First-principles data

Compound, System, Theory, Remark, Result
interstitial H in amorphous In-Ga-Zn oxide (In:Ga:Zn = 10:1:1), 177-atom sample no. 6, HSE06 (relaxed in HSE06) + transition-state theory with r2SCAN prefactors, "a learned potential made the glass; the activation energy is too high, to judge by measurements", "log10 of the defect's diffusivity in cm²/s (charge +1, at 100 °C) -16.8; log10 of the defect's diffusivity in cm²/s (charge +1, at 200 °C) -13.5; log10 of the defect's diffusivity in cm²/s (charge +1, at 300 °C) -11.4"
a-InGaZnO4 (cooled at 270 K/ps) with interstitial H, "168-atom supercell, sample 8", HSE06 + transition-state theory with r2SCAN prefactors, "a learned potential made the glass; the activation energy is too high, to judge by measurements", "log10 of the defect's diffusivity in cm²/s (charge +1, at 100 °C) -15.8; log10 of the defect's diffusivity in cm²/s (charge +1, at 200 °C) -12.8"
interstitial H in amorphous In-W-Zn oxide (In:W:Zn = 3:1:2), 155-atom sample no. 1, HISS + transition-state theory with r2SCAN prefactors, "a learned potential made the glass; the activation energy is too high, to judge by measurements on In-Ga-Zn oxides", "log10 of the defect's diffusivity in cm²/s (at 100 °C, Fermi level at the conduction band minimum, with trapping at charge -1) -20.7; log10 of the defect's diffusivity in cm²/s (at 200 °C, Fermi level at the conduction band minimum, with trapping at charge -1) -16.5; log10 of the defect's diffusivity in cm²/s (at 300 °C, Fermi level at the conduction band minimum, with trapping at charge -1) -13.9; log10 of the defect's diffusivity in cm²/s (at 400 °C, Fermi level at the conduction band minimum, with trapping at charge -1) -12.0"
interstitial hydrogen in amorphous indium gallium zinc oxide (In:Ga:Zn = 1:3:2), "168-atom supercell, sample 3", DD-PBE0 + transition-state theory with r2SCAN prefactors, "a learned potential made the glass; the activation energy is too high, to judge by measurements", "log10 of the defect's diffusivity in cm²/s (charge +1, at 100 °C) -22.9; log10 of the defect's diffusivity in cm²/s (charge +1, at 200 °C) -18.7; log10 of the defect's diffusivity in cm²/s (charge +1, at 300 °C) -15.8; log10 of the defect's diffusivity in cm²/s (charge +1, at 400 °C) -13.8"
H interstitial in amorphous Sn-Zn-O (Sn:Zn = 1:2), "154-atom supercell, sample 1", HSE06 + transition-state theory with r2SCAN prefactors, "a learned potential made the glass; the activation energy is too high, to judge by measurements on In-Ga-Zn oxides", "log10 of the defect's diffusivity in cm²/s (charge +1, at 100 °C) -18.3; log10 of the defect's diffusivity in cm²/s (charge +1, at 200 °C) -15.1; log10 of the defect's diffusivity in cm²/s (charge +1, at 300 °C) -13.1; log10 of the defect's diffusivity in cm²/s (charge +1, at 400 °C) -11.6"
interstitial H in amorphous In-W oxide (In:W = 5:1), mean over samples, HSE06 (relaxed in HSE06) + transition-state theory with r2SCAN prefactors, "a learned potential made the glass; the activation energy is too high, to judge by measurements on In-Ga-Zn oxides", "log10 of the defect's diffusivity in cm²/s (charge +1, at 100 °C) -18.8; log10 of the defect's diffusivity in cm²/s (charge +1, at 200 °C) -15.1; log10 of the defect's diffusivity in cm²/s (charge +1, at 300 °C) -12.6; log10 of the defect's diffusivity in cm²/s (charge +1, at 400 °C) -10.9"
interstitial H in amorphous In-Ti oxide (In:Ti = 5:1), 155-atom sample no. 5, DD-PBE0 + transition-state theory with r2SCAN prefactors, "a learned potential made the glass; the activation energy is too high, to judge by measurements on In-Ga-Zn oxides", "log10 of the defect's diffusivity in cm²/s (charge +1, at 100 °C) -18.1; log10 of the defect's diffusivity in cm²/s (charge +1, at 200 °C) -14.5; log10 of the defect's diffusivity in cm²/s (charge +1, at 300 °C) -12.1; log10 of the defect's diffusivity in cm²/s (charge +1, at 400 °C) -10.4"
oxygen vacancy (V_O) in amorphous indium gallium oxide with In:Ga = 3:1, "180-atom supercell, sample 6", HISS + transition-state theory with r2SCAN prefactors, a learned potential made the glass; not checked against measurements; corrected for the glass's own relaxation, "log10 of the defect's diffusivity in cm²/s (charge +2, at 100 °C) -18.1; log10 of the defect's diffusivity in cm²/s (charge +2, at 200 °C) -14.6; log10 of the defect's diffusivity in cm²/s (charge +2, at 300 °C) -12.3"
interstitial hydrogen in amorphous indium silicon zinc oxide (In:Si:Zn = 3:1:2), mean over samples, r2SCAN + transition-state theory, "a learned potential made the glass; the activation energy is too high, to judge by measurements on In-Ga-Zn oxides", "log10 of the defect's diffusivity in cm²/s (at 100 °C, Fermi level at the conduction band minimum, with trapping at charge -1) -17.4; log10 of the defect's diffusivity in cm²/s (at 200 °C, Fermi level at the conduction band minimum, with trapping at charge -1) -14.1; log10 of the defect's diffusivity in cm²/s (at 300 °C, Fermi level at the conduction band minimum, with trapping at charge -1) -11.9; log10 of the defect's diffusivity in cm²/s (at 400 °C, Fermi level at the conduction band minimum, with trapping at charge -1) -10.4"
interstitial H in amorphous In-Si oxide (In:Si = 5:1), 155-atom sample no. 1, HISS + transition-state theory with r2SCAN prefactors, "a learned potential made the glass; the activation energy is too high, to judge by measurements on In-Ga-Zn oxides", "log10 of the defect's diffusivity in cm²/s (charge +1, at 100 °C) -17.8; log10 of the defect's diffusivity in cm²/s (charge +1, at 200 °C) -14.2; log10 of the defect's diffusivity in cm²/s (charge +1, at 300 °C) -11.9; log10 of the defect's diffusivity in cm²/s (charge +1, at 400 °C) -10.3"
H interstitial in amorphous In-Hf-O (In:Hf = 5:1), "155-atom supercell, sample 4", DD-PBE0 + transition-state theory with r2SCAN prefactors, "a learned potential made the glass; the activation energy is too high, to judge by measurements on In-Ga-Zn oxides", "log10 of the defect's diffusivity in cm²/s (at 100 °C, Fermi level at the conduction band minimum, with trapping at charge -1) -21.3; log10 of the defect's diffusivity in cm²/s (at 200 °C, Fermi level at the conduction band minimum, with trapping at charge -1) -17.0; log10 of the defect's diffusivity in cm²/s (at 300 °C, Fermi level at the conduction band minimum, with trapping at charge -1) -14.1; log10 of the defect's diffusivity in cm²/s (at 400 °C, Fermi level at the conduction band minimum, with trapping at charge -1) -12.1"
interstitial hydrogen in amorphous indium gallium magnesium oxide (In:Ga:Mg = 1:1:1), "154-atom supercell, sample 1", HISS + transition-state theory with r2SCAN prefactors, "a learned potential made the glass; the activation energy is too high, to judge by measurements on In-Ga-Zn oxides; corrected for the glass's own relaxation", "log10 of the defect's diffusivity in cm²/s (at 100 °C, Fermi level at the conduction band minimum, with trapping at charge -1) -24.7; log10 of the defect's diffusivity in cm²/s (at 200 °C, Fermi level at the conduction band minimum, with trapping at charge -1) -19.2; log10 of the defect's diffusivity in cm²/s (at 300 °C, Fermi level at the conduction band minimum, with trapping at charge -1) -15.6; log10 of the defect's diffusivity in cm²/s (at 400 °C, Fermi level at the conduction band minimum, with trapping at charge -1) -13.1"
an O vacancy in amorphous In2O3, 180-atom sample no. 4, HISS + transition-state theory with r2SCAN prefactors, a learned potential made the glass; not checked against measurements, "log10 of the defect's diffusivity in cm²/s (charge +2, at 100 °C) -21.7; log10 of the defect's diffusivity in cm²/s (charge +2, at 200 °C) -17.0"
H interstitial in amorphous Ga-Zn-O (Ga:Zn = 1:2), "156-atom supercell, sample 5", HSE06 (relaxed in HSE06) + transition-state theory with r2SCAN prefactors, "a learned potential made the glass; the activation energy is too high, to judge by measurements", "log10 of the defect's diffusivity in cm²/s (at 100 °C, Fermi level at the conduction band minimum, with trapping at charge -1) -19.7; log10 of the defect's diffusivity in cm²/s (at 200 °C, Fermi level at the conduction band minimum, with trapping at charge -1) -15.9; log10 of the defect's diffusivity in cm²/s (at 300 °C, Fermi level at the conduction band minimum, with trapping at charge -1) -13.5"
H interstitial in amorphous In-Zn-O (In:Zn = 1:2), mean over samples, HSE06 (relaxed in HSE06) + transition-state theory with r2SCAN prefactors, "a learned potential made the glass; the activation energy is too high, to judge by measurements", "log10 of the defect's diffusivity in cm²/s (charge +1, at 100 °C) -17.0; log10 of the defect's diffusivity in cm²/s (charge +1, at 200 °C) -13.7; log10 of the defect's diffusivity in cm²/s (charge +1, at 300 °C) -11.5; log10 of the defect's diffusivity in cm²/s (charge +1, at 400 °C) -9.9"
oxygen vacancy in amorphous In–Ga–Zn–O (In:Ga:Zn = 2:1:1), "171-atom supercell, sample 4", HSE06 + transition-state theory with r2SCAN prefactors, a learned potential made the glass; not checked against measurements; corrected for the glass's own relaxation, "log10 of the defect's diffusivity in cm²/s (at 100 °C, Fermi level at the conduction band minimum, with trapping at charge 0) -16.3; log10 of the defect's diffusivity in cm²/s (at 200 °C, Fermi level at the conduction band minimum, with trapping at charge 0) -13.3; log10 of the defect's diffusivity in cm²/s (at 300 °C, Fermi level at the conduction band minimum, with trapping at charge 0) -11.3; log10 of the defect's diffusivity in cm²/s (at 400 °C, Fermi level at the conduction band minimum, with trapping at charge 0) -9.9"